{"formula": "monoclinic Ag₅Mg₂Pd₅", "sg": "C2/m, #12", "xc": "r2SCAN", "mean separation ⟨d⟩ between silver and its 12 closest neighbors [Å]": 2.839}
{"formula": "orthorhombic cesium permanganate", "sg": "Pnma, #62", "case": "(001) surface, 4.0 Å slab", "xc": "HSE06", "CBM depth below vacuum [eV]": 4.48}
{"formula": "Sc3GaAlN5", "sg": "Imm2", "case": "(010) surface, 6.6 Å film", "xc": "PBEsol", "ionization energy [eV]": 4.10}
{"formula": "monoclinic As₇SbSc₁₀Se₂", "sg": "Pm, #6", "xc": "HISS", "electronic DOS in a window of about ±0.4 eV centered on the Fermi energy [states/eV per atom]": 0.196, "excess enthalpy over a mechanical mixture of I4/m Sc₅Sb₄Se and I4/m Sc₅As₄Se [meV atom⁻¹]": 14.36}
{"formula": "orthorhombic Al₂Au₂U", "sg": "Cmme, #67", "case": "(110) surface, 4.3 Å slab", "xc": "r2SCAN", "remark": "not the ground state", "vacuum work function [eV]": 4.19}
{"formula": "tetrataenite (FeNi)", "case": "Nb substituting for Ni, 1 in every 16 substituted", "xc": "BEEF-vdW", "remark": "doubtful: it includes the strain energy of another functional's geometry", "substitutional energy [eV]": 0.64}
{"formula": "Ti2RhC", "sg": "R-3m", "case": "(11-20) surface, 8.9 Å film", "xc": "SCAN+rVV10", "remark": "doubtful: it includes the strain energy of another functional's geometry", "surface energy γ [J m⁻²]": 2.67}
{"formula": "tetragonal FeMo₄Nb₅", "sg": "P4/mmm, #123", "case": "(101) surface, 9.3 Å slab", "xc": "PBEsol", "spin polarization ratio near the Fermi energy [%]": -2.34}
{"formula": "monoclinic Cu₂O₅Y₂", "sg": "C2/m, #12", "case": "(100) surface, 17.2 Å slab", "xc": "LDA", "vacuum work function [eV]": 5.41}
{"formula": "cubic Br₆Rb₂Zr", "sg": "Fm3̄m, #225", "case": "(111) surface, 18.4 Å slab", "xc": "HSE06", "calculated smallest valence-to-conduction band gap at the same k-point [eV]": 3.997}
{"formula": "orthorhombic Br₆CaHf", "sg": "Pmma, #51", "xc": "HSE06", "calculated bandgap [eV]": 2.10}
{"formula": "ZrTi3V2C6", "sg": "C2/m", "case": "Fe substituting for V, 1 in 6", "xc": "r2SCAN", "substitutional energy [eV]": 3.05}
{"formula": "Ruddlesden-Popper strontium orthotitanate", "sg": "I4/mmm, #139", "case": "W substituting for Ti, 1 in every 9 substituted", "xc": "r2SCAN+D3(BJ)", "substitutional energy [eV]": 4.13}
{"formula": "trigonal Ni₃PdPt₂", "sg": "P3m1, #156", "case": "(112̄0) surface, 6.7 Å slab", "xc": "PBEsol", "vacuum work function [eV]": 4.89}
{"formula": "K2LiScCl6", "sg": "I4/m", "case": "(100) surface, 13.8 Å film", "xc": "HSE06", "ionization energy [eV]": 7.89}
{"formula": "monoclinic CsFO₇P₂Si", "sg": "P2₁, #4", "xc": "HSE06", "calculated max. energy gap near EF [eV]": 7.178, "calculated energy gap between occupied and unoccupied states [eV]": 7.178}
{"formula": "tetragonal manganese disilicide", "sg": "I4/mmm, #139", "xc": "r2SCAN", "remark": "without LO-TO splitting", "maximum zone-center phonon frequency (no LO-TO splitting) [cm^-1]": 511}
{"formula": "WMo", "case": "(100) film, about 8 Å thick, with Nb for the outermost Mo", "xc": "rev-vdW-DF2", "calculated bandgap [eV]": 0.00}
{"formula": "monoclinic IrPd₄Pt₅Si₅", "sg": "C2, #5", "case": "middle one of the dopant pairs", "xc": "MACE-MPA-0 (machine-learned potential)", "remark": "doubtful: the cells may differ in a second way, such as a distortion that only some of them made, so their differences needn't come from the stated change", "energy of the pair relative to the two isolated defects [eV]": 0.158}
{"formula": "trigonal vanadium disilicide", "sg": "P3₂12, #153", "case": "Zr substituting for vanadium, 1 in every 9 substituted", "xc": "r2SCAN", "lattice parameter along the a axis [Å]": 4.591, "c-axis lattice parameter [Å]": 6.390, "average distance from the dopant site to its 10 nearest neighbors [Å]": 2.673, "relative change in volume per atom [%]": 3.659}
{"formula": "tetragonal Ru₅Si₄Ti", "sg": "P4/mmm, #123", "xc": "PBEsol", "heat of formation [eV/atom]": -0.73}
{"formula": "trigonal AsGa₃PSb", "sg": "P3m1, #156", "case": "Ge substituting for P (site 1 of 2), 1 in every 8 substituted", "xc": "LDA", "remark": "doubtful: it includes the strain energy of another functional's geometry", "substitutional energy [eV]": 0.70}
{"formula": "PNO", "sg": "I212121", "case": "Si substituting for P, 1 in 12", "xc": "r2SCAN+D3(BJ)", "net magnetic moment of the simulation cell (spin only) [Bohr magnetons]": 1, "maximum spin magnetic moment on a single atom [Bohr magnetons]": 0.258}
{"formula": "orthorhombic S₂SeY₂", "sg": "Immm, #71", "case": "Cl substituting for S, 1 in every 14 substituted", "xc": "LDA", "remark": "doubtful: it includes the strain energy of another functional's geometry", "substitutional energy [eV]": 0.11}
{"formula": "monoclinic Fe₉Ge", "sg": "C2/m, #12", "case": "(010) surface, 7.9 Å slab", "xc": "HSE06", "net magnetic moment μ [μ_B/atom]": 2.59}
{"formula": "triclinic Pd₁₃Si₂", "sg": "P1̄, #2", "case": "As substituting for Si, 1 in every 4 substituted", "xc": "r2SCAN+SOC", "remark": "doubtful: it includes the strain energy of another functional's geometry", "substitutional energy [eV]": 0.91}
{"formula": "tetragonal Cu₂InSc₂", "sg": "P4/mbm, #127", "case": "(100) surface, 7.1 Å slab", "xc": "HSE06", "calculated bandgap [eV]": 0.00}
{"formula": "tetragonal AgBaFTe", "sg": "P4/nmm, #129", "case": "Zn substituting for Ag, 1 in every 8 substituted", "xc": "r2SCAN", "lattice parameter along the a axis [Å]": 4.564, "c-axis lattice parameter [Å]": 9.676, "average distance from the dopant site to its 8 nearest neighbors [Å]": 3.095, "relative change in volume per atom [%]": 0.505}
{"formula": "tetragonal AgIn₅Te₈", "sg": "P4̄2m, #111", "case": "I substituting for Te (next to 1 Ag and 2 In), 1 in every 16 substituted", "xc": "SCAN+rVV10", "remark": "doubtful: it includes the strain energy of another functional's geometry", "substitutional energy [eV]": 0.11}
{"formula": "tetragonal CSi₁₁", "sg": "P4̄m2, #115", "case": "neutral C self-interstitial, supercell size: 48 atoms, chemical potential limit: Si-rich", "xc": "rev-vdW-DF2", "remark": "doubtful: it includes the strain energy of another functional's geometry", "formation energy [eV]": 1.70}
{"formula": "rhombohedral B₂BaO₆Pb", "sg": "R3̄, #148", "case": "Se substituting for O, 1 in every 24 substituted", "xc": "r2SCAN+rVV10", "calculated energy gap between occupied and unoccupied states [eV]": 1.948}
{"formula": "monoclinic Ge₂La₂Pd", "sg": "C2/m, #12", "xc": "PBEsol", "volume [Å3/atom]": 23.7}